Simulation summary

r2SCAN+U predicts that Suzuki-type Li<sub>6</sub>VCl<sub>8</sub> has a vibrational contribution to the free energy at 50 K of 36 meV atom⁻¹, a vibrational contribution to the free energy at 100 K of 33 meV atom⁻¹, a vibrational contribution to the free energy at 200 K of 18 meV atom⁻¹, a vibrational contribution to the free energy at 298 K of -8 meV atom⁻¹, a vibrational contribution to the free energy at 600 K of -130 meV atom⁻¹ and a vibrational contribution to the free energy at 1000 K of -350 meV atom⁻¹. r2SCAN gives K<sub>2</sub>Zn<sub>2</sub>Si<sub>8</sub>O<sub>19</sub> (C2, no. 5) a vibrational contribution to the free energy at 50 K of 91 meV atom⁻¹, a vibrational contribution to the free energy at 100 K of 90 meV atom⁻¹, a vibrational contribution to the free energy at 200 K of 81 meV atom⁻¹, a vibrational contribution to the free energy at 298 K of 66 meV atom⁻¹, a vibrational contribution to the free energy at 600 K of -10 meV atom⁻¹ and a vibrational contribution to the free energy at 1000 K of -163 meV atom⁻¹. r2SCAN predicts that CaPtO<sub>3</sub> (Pnma, no. 62) has a vibrational contribution to the free energy at 50 K of 64 meV atom⁻¹, a vibrational contribution to the free energy at 100 K of 63 meV atom⁻¹, a vibrational contribution to the free energy at 200 K of 54 meV atom⁻¹, a vibrational contribution to the free energy at 298 K of 38 meV atom⁻¹, a vibrational contribution to the free energy at 600 K of -49 meV atom⁻¹ and a vibrational contribution to the free energy at 1000 K of -221 meV atom⁻¹. r2SCAN predicts that Gd<sub>2</sub>W<sub>3</sub>O<sub>12</sub> (Pbcn, no. 60) has a vibrational contribution to the free energy at 50 K of 65 meV atom⁻¹, a vibrational contribution to the free energy at 100 K of 61 meV atom⁻¹, a vibrational contribution to the free energy at 200 K of 45 meV atom⁻¹, a vibrational contribution to the free energy at 298 K of 21 meV atom⁻¹, a vibrational contribution to the free energy at 600 K of -88 meV atom⁻¹ and a vibrational contribution to the free energy at 1000 K of -287 meV atom⁻¹.